| Crystal | Symmetry | Theory | States at the Fermi level [per eV per atom] |
|---|---|---|---|
| BaSrRhCu | R3m | r2SCAN+rVV10 | 0.41 |
| Mn2Pd3Pt3 | Pmmm | r2SCAN meta-GGA | 0.84 |